Calculations on MoPt (space group P4/mmm) with HSE06 yield a lowest zone-center optical phonon frequency (negative if imaginary) of 132.4 cm^-1. With MACE-MPA-0 (machine-learned potential), we obtain for YPd6Zn (space group P4/mmm) a c44 of 54.98 GPa, a VRH Poisson's ratio of 0.362, a speed of sound (longitudinal, polycrystalline) of 4.131 km/s, a polycrystalline transverse sound velocity of 1.921 km/s and a θ_D from the mean sound velocity of 252.3 K. Calculations on MgMn2O8 (space group P-3m1) with optB86b-vdW+U yield a mean atomic volume of 13.5 Å3/atom. With r2SCAN, we obtain for ScZr4Ga (space group Cmmm) a density of states within about 0.2 eV of the Fermi energy of 1.037 states/eV per atom. With PBEsol, we obtain for Au5Cu (space group P4/mmm) a mean atomic volume of 16.1 Å3/atom. With HSE06, we obtain for CV2 (space group P-3m1) (+2.4% uniaxial strain along [11-20]) (remark: doubtful: the cells may differ in a second way, such as a distortion that only some of them made, so their differences needn't come from the stated change; without LO-TO splitting) a maximum zone-center phonon frequency (no LO-TO splitting) of 757 cm^-1. Calculations on Cd2O8Zr3 (space group C2/m) (-0.8% uniaxial strain along [001]) with r2SCAN yield an ε_s of 18.0. With HSE06, we obtain for C2GeSi9 (space group Pmm2) (+0.8% uniaxial strain along [100]) an energy relative to the unstrained structure of 0.682 meV/atom and a uniaxial stress σ (positive in tension) of 1.619 GPa. With HSE06, we obtain for SrNiSi (space group P4/nmm) a mean atomic volume of 23.5 Å3/atom. With PBEsol, we obtain for Sc2InGaO6 (space group P-3m1) (remark: without LO-TO splitting) a maximum zone-center phonon frequency (no LO-TO splitting) of 652 cm^-1. With HSE06, we obtain for F6KTa (space group R-3) a calculated smallest direct gap of 8.691 eV. With HSE06, we obtain for AlIn3Mn2 (space group Fmmm) a magnetic moment of 1.25 Bohr magnetons per atom. Calculations on K3YNb2O8 (space group P-3m1) with HSE06+BSE yield an exciton binding energy (lowest direct state) of 1.705 eV, an energy of the first bright exciton of 4.375 eV and an index of refraction n at a wavelength of 589 nm accounting for electron-hole attraction of 1.876. With HSE06, we obtain for Al3Rh (space group Cmcm) a calculated band-gap energy of 0.00 eV. Calculations on AuSn (space group P21/m) with PBEsol yield a unit cell dimension a of 4.331 Å, a b-axis length of 3.669 Å, a unit-cell edge length c of 5.571 Å, a volumetric mass density of 12.20 g/cm^3, an average nearest-neighbor distance of 2.799 Å and an angle β between the conventional lattice vectors a and c of 104.0 deg. As measured, AuSn (P63/mmc) has a density of 11.833 g/cm³ (287.8 K, specific gravity of alloy at this composition). Calculations on ClFRb (space group I4/mmm) with PBEsol yield a heat of formation of -1.87 eV per atom.